Calculated properties

- YNiGa (Pnma, orthorhombic): DFT (r2SCAN) shear modulus 30.5 GPa, Young's modulus 83.0 GPa, Poisson's ratio σ 0.36, calculated density 6.75 g cm⁻³, bulk modulus 97.5 GPa, A^U 1.2